{"compound": "CSi₇", "space_group": "Cm, monoclinic", "method": "GFN1-xTB (tight binding)", "electronic density of states near the Fermi level (within about 0.2 eV) [states/eV per atom]": 0.043}
{"compound": "TaPt", "space_group": "R3̄m, rhombohedral", "method": "LDA", "electronic density of states near the Fermi level (within about 0.2 eV) [states/eV per atom]": 0.738, "avg. Fermi velocity v_F [10⁵ m/s]": 5.717}
{"compound": "WRu2Ni", "space_group": "P4/mmm", "system": "-1% uniaxial strain along [001]", "method": "WC", "electronic density of states near the Fermi level (within about 0.2 eV) [states/eV per atom]": 0.592, "avg. Fermi velocity v_F [10⁵ m/s]": 4.570}
{"compound": "Nb5Ir", "space_group": "Cmmm", "method": "MS1", "electronic density of states near the Fermi level (within about 0.2 eV) [states/eV per atom]": 0.558}
{"compound": "Nb₂VMo", "space_group": "P4/mmm, tetragonal", "method": "mBEEF", "electronic density of states near the Fermi level (within about 0.2 eV) [states/eV per atom]": 1.141, "avg. Fermi velocity v_F [10⁵ m/s]": 4.755}
{"compound": "TaAu", "space_group": "P4/nmm, tetragonal", "method": "PBEsol", "electronic density of states near the Fermi level (within about 0.2 eV) [states/eV per atom]": 0.984, "avg. Fermi velocity v_F [10⁵ m/s]": 2.861, "direction-averaged ω_p [eV]": 4.365, "in-plane Drude plasma frequency [eV]": 4.935, "unscreened plasma frequency along c [eV]": 2.908, "ρ_0λ averaged over transport directions [10⁻¹⁶ Ω m²]": 9.691}
{"compound": "Zr₂Zn₂GaSn", "space_group": "P6̄m2, hexagonal", "method": "r2SCAN", "electronic density of states near the Fermi level (within about 0.2 eV) [states/eV per atom]": 0.283, "direction-averaged ω_p [eV]": 3.915, "in-plane Drude plasma frequency [eV]": 2.257, "unscreened plasma frequency along c [eV]": 5.982, "ρ_0λ averaged over transport directions [10⁻¹⁶ Ω m²]": 20.49, "basal-plane ρλ [10⁻¹⁶ Ω m²]": 52.06}
{"compound": "SrTiPt", "space_group": "P4/nmm", "system": "on the lattice of SrHfPt", "method": "r2SCAN", "electronic density of states near the Fermi level (within about 0.2 eV) [states/eV per atom]": 1.032, "direction-averaged ω_p [eV]": 3.293, "in-plane Drude plasma frequency [eV]": 3.909, "unscreened plasma frequency along c [eV]": 1.408, "ρ_0λ averaged over transport directions [10⁻¹⁶ Ω m²]": 16.86, "basal-plane ρλ [10⁻¹⁶ Ω m²]": 11.81}
{"compound": "Y₃O", "space_group": "R3̄c, rhombohedral", "method": "HSE06", "electronic density of states near the Fermi level (within about 0.2 eV) [states/eV per atom]": 0.816}
{"compound": "NbWSbP", "space_group": "Imm2", "method": "r2SCAN+D3(BJ)-ATM", "electronic density of states near the Fermi level (within about 0.2 eV) [states/eV per atom]": 0.400, "avg. Fermi velocity v_F [10⁵ m/s]": 4.908}
{"compound": "Hf₄CO₃", "space_group": "Pm3̄m, cubic", "method": "HSE06", "electronic density of states near the Fermi level (within about 0.2 eV) [states/eV per atom]": 0.341, "G_VRH [GPa]": 84.57, "isotropic Young's modulus in the Voigt–Reuss–Hill (VRH) scheme [GPa]": 226.1, "single-crystal elastic constant C11 [GPa]": 514.3, "single-crystal elastic constant C12 [GPa]": 88.70, "single-crystal elastic constant C44 [GPa]": 40.40}
{"compound": "YScTe", "space_group": "P4/nmm", "method": "SOGGA", "remark": "doubtful: the average over energy may be far from the value at the Fermi level itself, and can even change the other way", "electronic density of states near the Fermi level (within about 0.2 eV) [states/eV per atom]": 0.896}
{"compound": "niobium monoxide (NbO)", "space_group": "Pm3̄m, cubic", "system": "+0.5% uniaxial strain parallel to [111]", "method": "r2SCAN", "electronic density of states near the Fermi level (within about 0.2 eV) [states/eV per atom]": 0.334, "direction-averaged ω_p [eV]": 5.314, "in-plane Drude plasma frequency [eV]": 5.318, "unscreened plasma frequency along c [eV]": 5.307, "ρ_0λ averaged over transport directions [10⁻¹⁶ Ω m²]": 11.36, "basal-plane ρλ [10⁻¹⁶ Ω m²]": 11.36}
{"compound": "Ru₂IrNi₂Al₅", "space_group": "P4mm, tetragonal", "method": "r2SCAN-L", "electronic density of states near the Fermi level (within about 0.2 eV) [states/eV per atom]": 0.412}
{"compound": "NaAuSe₂", "space_group": "C2/m, monoclinic", "method": "vdW-DF", "remark": "doubtful: it relaxed to a cell whose proportions differ from the given one's by over 8%", "electronic density of states near the Fermi level (within about 0.2 eV) [states/eV per atom]": 0.175, "avg. Fermi velocity v_F [10⁵ m/s]": 4.919}
{"compound": "SiSTe", "space_group": "R3̄m, rhombohedral", "system": "(0001)-plane biaxial strain: +1.5%", "method": "rev-vdW-DF2", "electronic density of states near the Fermi level (within about 0.2 eV) [states/eV per atom]": 0.367, "E_strained − E_unstrained [meV/atom]": 4.661, "mean in-plane normal stress in the tension-positive convention [GPa]": 2.089}
{"compound": "InHf₄N₄", "space_group": "I4/m, tetragonal", "method": "optB88-vdW", "electronic density of states near the Fermi level (within about 0.2 eV) [states/eV per atom]": 0.357}
{"compound": "Ta₄Nb₅", "space_group": "P3̄m1, trigonal", "system": "fixed Ta₄W₅ cell", "method": "HISS", "electronic density of states near the Fermi level (within about 0.2 eV) [states/eV per atom]": 1.013}
{"compound": "TiMo₂RuN₄", "space_group": "P3̄m1, trigonal", "method": "rev-vdW-DF2", "electronic density of states near the Fermi level (within about 0.2 eV) [states/eV per atom]": 0.660}
{"compound": "TiGeS₂Se₂", "space_group": "C2/m, monoclinic", "system": "fixed SiGeS₂Se₂ cell", "method": "TASK", "electronic density of states near the Fermi level (within about 0.2 eV) [states/eV per atom]": 0.179}
{"compound": "ordered Ta₃Te₁.₅S₀.₅", "space_group": "Amm2, orthorhombic", "method": "HISS+SOC", "remark": "doubtful", "electronic density of states near the Fermi level (within about 0.2 eV) [states/eV per atom]": 0.421}
{"compound": "ordered ZnGa₀.₅Al₀.₅", "space_group": "C2/m, monoclinic", "method": "r2SCAN", "electronic density of states near the Fermi level (within about 0.2 eV) [states/eV per atom]": 0.288, "avg. Fermi velocity v_F [10⁵ m/s]": 14.19}
{"compound": "Ta₂AlCo₅", "space_group": "C222, orthorhombic", "method": "optB86b-vdW", "electronic density of states near the Fermi level (within about 0.2 eV) [states/eV per atom]": 0.955, "spin polarization near the Fermi level [%]": -25.57, "largest on-site spin moment [Bohr magnetons]": 0.882}
{"compound": "TaPtGa", "space_group": "P63/mmc", "method": "MS0", "electronic density of states near the Fermi level (within about 0.2 eV) [states/eV per atom]": 0.626}
{"compound": "Ag₅Zn", "space_group": "P6̄m2, hexagonal", "method": "r2SCAN", "electronic density of states near the Fermi level (within about 0.2 eV) [states/eV per atom]": 0.279, "direction-averaged ω_p [eV]": 8.623, "in-plane Drude plasma frequency [eV]": 8.602, "unscreened plasma frequency along c [eV]": 8.665, "ρ_0λ averaged over transport directions [10⁻¹⁶ Ω m²]": 9.233, "basal-plane ρλ [10⁻¹⁶ Ω m²]": 8.952}
{"compound": "MgSn2", "space_group": "C2/m", "system": "on the lattice of InSn2", "method": "MS-PBEl", "electronic density of states near the Fermi level (within about 0.2 eV) [states/eV per atom]": 0.546, "avg. Fermi velocity v_F [10⁵ m/s]": 9.908}
{"compound": "Au₂CuAl", "space_group": "P4/mmm, tetragonal", "method": "AM05", "electronic density of states near the Fermi level (within about 0.2 eV) [states/eV per atom]": 0.267, "avg. Fermi velocity v_F [10⁵ m/s]": 10.93}
{"compound": "LuZr3N4", "space_group": "Pm-3m", "method": "HSEsol", "electronic density of states near the Fermi level (within about 0.2 eV) [states/eV per atom]": 0.217}
{"compound": "VTaGe4", "space_group": "C2/m", "method": "optB88-vdW", "electronic density of states near the Fermi level (within about 0.2 eV) [states/eV per atom]": 0.404}
{"compound": "CrB-type NbB", "space_group": "Cmcm", "system": "-0.8% biaxial strain in the (001) plane", "method": "LDA", "electronic density of states near the Fermi level (within about 0.2 eV) [states/eV per atom]": 0.237, "avg. Fermi velocity v_F [10⁵ m/s]": 5.943}
{"compound": "Zr₃MoPt₂", "space_group": "P4/mmm, tetragonal", "method": "mBEEF", "electronic density of states near the Fermi level (within about 0.2 eV) [states/eV per atom]": 0.805}
{"compound": "LuScSe₂", "space_group": "R3m, rhombohedral", "method": "optB86b-vdW", "electronic density of states near the Fermi level (within about 0.2 eV) [states/eV per atom]": 0.381, "avg. Fermi velocity v_F [10⁵ m/s]": 3.052}